DFT results

According to PBE+D3(BJ), W3VS7Se (P3m1) (+1.2% biaxial strain in the (0001) plane) has a mean atomic volume of 17.8 Å^3/atom.
According to EAM (force field), Cu5Al3 intermetallic (P-6m2) has a K0 of 104 GPa.
At the GGA-PBE level, GeSn3Si2N8 (C2) shows an average electron effective mass of 0.22 m0.
At the PBE+D3(BJ) level, In3TeSeS (Cm) shows a shortest bond length from S to its first coordination sphere of 2.542 Å and a longest S bond length in the first coordination shell of 2.585 Å.